DFT results

compound & space group & case & theory & result & experiment \\
\hline
Nb6VZn & I4/mmm & - & DFT-r2SCAN & mass density 8.203 g/cm³; average nearest-neighbor distance 2.787 angstrom; cell parameter a 4.629 angstrom; lattice parameter c 12.73 angstrom; average nearest-neighbor distance at the 8-coordinate V site 2.786 angstrom & - \\
BiCuSn & F-43m & - & DFT-PBEsol & mass density 9.137 g/cm³; average nearest-neighbor distance 2.848 angstrom; cell parameter a 6.576 angstrom; average nearest-neighbor distance at the 8-coordinate Cu site 2.848 angstrom & - \\
AsBa2In2P3Sr & Cm & - & DFT-HSE06 & mass density 4.882 g/cm³; average nearest-neighbor distance 2.790 angstrom; cell parameter a 16.47 angstrom; lattice parameter b 4.267 angstrom; lattice parameter c 7.780 angstrom; lattice parameter β (conventional cell) 109.0 deg & - \\
GeHfO4 & I41/amd & - & DFT-r2SCAN & mass density 7.516 g/cm³; average nearest-neighbor distance 1.804 angstrom; cell parameter a 6.671 angstrom; lattice parameter c 6.258 angstrom; average distance from Ge to its 4 nearest neighbors 1.742 angstrom & - \\
ordered TiS0.5SeTe0.5 & P3m1 & - & r²SCAN+rVV10 & mass density 4.975 g/cm³; average nearest-neighbor distance 2.540 angstrom; cell parameter a 3.563 angstrom; lattice parameter c 12.55 angstrom; d_avg (Ti site to first-shell neighbours) 2.501 angstrom & - \\
Ta4Ga2CN & P-3m1 & - & DFT-r2SCAN & mass density 13.30 g/cm³; average nearest-neighbor distance 2.338 angstrom; cell parameter a 3.022 angstrom; lattice parameter c 14.03 angstrom; average nearest-neighbor distance at the 12-coordinate Ga site 2.911 angstrom & - \\
MoTiZr & I4mm & - & DFT-r2SCAN & mass density 7.071 g/cm³; average nearest-neighbor distance 2.752 angstrom; cell parameter a 3.308 angstrom; lattice parameter c 10.09 angstrom; average nearest-neighbor distance at the 13-coordinate Ti site 3.028 angstrom & - \\
CuGaLaSr & F-43m & - & DFT-r2SCAN & mass density 5.627 g/cm³; average nearest-neighbor distance 3.255 angstrom; cell parameter a 7.517 angstrom; average nearest-neighbor distance at the 8-coordinate Sr site 3.255 angstrom & - \\
zinc-blende GaN & - & ε_biax = -3% in the (110) plane & DFT-r2SCAN & mass density 6.340 g/cm³; average nearest-neighbor distance 1.915 angstrom; shortest bond length from Ga to its first coordination sphere 1.915 angstrom; maximum distance from Ga to its first-shell neighbors 1.936 angstrom; strain perpendicular to the (110) plane 1.889 % & unstrained GaN (zincblende, F-43m): density = 6.095 g/cm³ \\
C5PbSi4 & R3m & - & DFT-r2SCAN & mass density 5.361 g/cm³; average nearest-neighbor distance 1.901 angstrom; cell parameter a 3.201 angstrom; lattice parameter c 39.74 angstrom; average nearest-neighbor distance at the 4-coordinate Pb site 2.171 angstrom & - \\
Mg2O4Si & I-42d & - & DFT-r2SCAN & mass density 3.007 g/cm³; average nearest-neighbor distance 1.732 angstrom; cell parameter a 6.928 angstrom; lattice parameter c 6.475 angstrom; average nearest-neighbor distance at the 4-coordinate Mg site 1.982 angstrom & Mg2O4Si (forsterite, Pnma): density = 3.22 g/cm³ (theoretical density) \\
AgAu3Sn & Cm & - & DFT-r2SCAN & mass density 14.61 g/cm³; average nearest-neighbor distance 2.895 angstrom; cell parameter a 9.239 angstrom; lattice parameter b 4.275 angstrom; lattice parameter c 6.492 angstrom; lattice parameter β (conventional cell) 133.5 deg & - \\
Co4Nb3V & I4/mmm & - & DFT-r2SCAN & mass density 8.846 g/cm³; average nearest-neighbor distance 2.628 angstrom; cell parameter a 5.450 angstrom; lattice parameter c 7.146 angstrom; average distance from V to its 12 nearest neighbors 2.660 angstrom; average distance from Nb to its 12 nearest neighbors 2.660 angstrom & - \\
Ge2Si & P-3m1 & - & DFT-r2SCAN & mass density 4.397 g/cm³; average nearest-neighbor distance 2.399 angstrom; cell parameter a 3.953 angstrom; lattice parameter c 9.676 angstrom; average nearest-neighbor distance at the 4-coordinate Si site 2.398 angstrom & - \\
ordered Zn0.4Hg0.6Te & I-4m2 & - & DFT-r2SCAN & mass density 6.989 g/cm³; average nearest-neighbor distance 2.735 angstrom; cell parameter a 4.504 angstrom; lattice parameter c 32.11 angstrom; average nearest-neighbor distance at the 4-coordinate Zn site 2.674 angstrom & - \\
VWRuC & P-6m2 & - & DFT-r2SCAN & mass density 11.94 g/cm³; average nearest-neighbor distance 2.202 angstrom; cell parameter a 2.914 angstrom; lattice parameter c 13.16 angstrom; average nearest-neighbor distance at the 3-coordinate V site 1.997 angstrom & - \\